Simulation summary

1. rutile SnO2 (space group P42/mnm), Y on Sn's site, charge 0, spin 1/2, about Cs symmetry, nucleus: Sn with 6 O at 2.06 to 2.08 Å, 4.74 Å from the atom with the most spin, mean of 2 alike: DD-PBE0 on HSE06 geometries (remark: the isotropic part lacks core polarization) isotropic ¹¹⁹Sn hyperfine coupling constant A_iso 19.0 MHz, anisotropic ¹¹⁹Sn hyperfine coupling constant b (A∥ = a + 2b) -0.95 MHz